First-principles data

fluorosilicate glass (SiOF) with 7 atomic percent fluorine (model composition Si₃₆F₈O₆₈), reaction Si-F + H2O → Si-OH + HF of one molecule with one Si-F bond, one typical 1.58 Å bond, first coordination shell of the target Si: 1 × F at 1.58 Å and 3 × O at 1.60, 1.62, 1.62 Å, leaving F 1-fold coordinated by Si | transition-state theory on r2SCAN+rVV10 (remark: not checked against measurements; the glass is a bond-switching model; no tunnelling or back reaction) | log10 of the prefactor in s⁻¹ (including the zero-point term, 900 °C): 11.4
amorphous organosilicate dielectric (SiCOH) containing one -CH3 group per silicon atom (simulated as Si₂₂C₂₂O₃₃H₆₆), reaction Si-O + HCl → Si-Cl + H-O of one molecule with one Si-O bond, scissile bond 1.65 Å, one site picked for low product energy, Si reaction center bound to 3 O and 1 C, departing O bound to 2 Si at 128° from the scissile bond | transition-state theory on r2SCAN+rVV10 (remark: not checked against measurements; the glass is a bond-switching model; rough, as the saddle's unstable mode wasn't resolved; no tunnelling or back reaction) | log10 of the prefactor in s⁻¹ (including the zero-point term, 25 °C): 11.0 | log10 of the rate constant in s⁻¹ (once the molecule is beside the bond, 400 °C): 1.9 | log10 of the rate per bond in s⁻¹ (in equilibrium with the gas at 1 bar, 400 °C): -3.5 | log10 of the prefactor in s⁻¹ (including the zero-point term, 400 °C): 11.5 | log10 of the rate constant in s⁻¹ (once the molecule is beside the bond, 900 °C): 6.2 | log10 of the rate per bond in s⁻¹ (in equilibrium with the gas at 1 bar, 900 °C): 0.3
P-doped silica glass (PSG, atomic P/Si = 1/8, Si₃₂P₄O₇₄ supercell), reaction Si-O + HCl → Si-Cl + H-O of one molecule with one Si-O bond, a single 1.63 Å bond, picked for its low product energy, between the attacked Si (bound to 4 O) and the leaving O (bound to 2 Si, bond angle 137°) | transition-state theory on r2SCAN+rVV10 (remark: not checked against measurements; the glass is a bond-switching model; rough, as the saddle's unstable mode wasn't resolved; the starting state may be no true minimum; no tunnelling or back reaction) | log10 of the prefactor in s⁻¹ (including the zero-point term, 25 °C): 9.9 | log10 of the rate constant in s⁻¹ (once the molecule is beside the bond, 400 °C): -9.4 | log10 of the prefactor in s⁻¹ (including the zero-point term, 400 °C): 10.1 | log10 of the rate constant in s⁻¹ (once the molecule is beside the bond, 900 °C): -1.1 | log10 of the prefactor in s⁻¹ (including the zero-point term, 900 °C): 10.1
Si-rich hydrogenated amorphous silicon nitride (a-SiN:H, 13 at.% H, Si₅₂N₅₆H₁₆ supercell), reaction Si-N + NH3 → Si-NH2 + H-N of one molecule with one Si-N bond, at one 1.83 Å bond picked for a low product, with the attacked Si bonded to 3 N and 1 Si, and the leaving N to 3 Si at angles of 114° and 125° to the bond | transition-state theory on r2SCAN+rVV10 (remark: not checked against measurements; the glass is a bond-switching model; no tunnelling or back reaction) | log10 of the prefactor in s⁻¹ (including the zero-point term, 900 °C): 13.1